Simulation summary

Crystal, Symmetry, System, Functional, Result
CuAg3I4, #215, "neutral O_i, 32-atom cell", DFT-PBE, theoretical largest gap near EF 0.909 eV; theoretical HOMO-LUMO gap 0.909 eV
GeScInSe4, I-4m2, -, DFT-PBEsol, "near-Fermi-level density of states (DOS, window half-width ≈ 0.4 eV) 0.232 states/eV per atom"
Pb3CaI8, #164, -, PBEsol+D3(BJ), me* 0.34 mₑ
aluminium oxide (Al2O3), #148, "Si_Al (site 2 of 3), 1 in 16", DFT-PBEsol, M_tot per cell 0.926 μB; maximum atom-resolved spin moment 0.620 μB
V2MoO8, P2, -, LAK, me* 1.10 mₑ
MnCoNi2, Pmmm, "(110) surface, 6.2 Å film", PET-OMat-S (machine-learned potential), γ_surf 1.96 J/m²
NbNO, #109, "(110) surface, 8.4 Å film", LAK, ionization potential (IP) 6.56 eV
PtSnS2Se2, #10, "ultrathin sheet, 1 layer", PET-OMat-S+D3(BJ) (machine-learned potential), cleavage energy 0.43 J/m²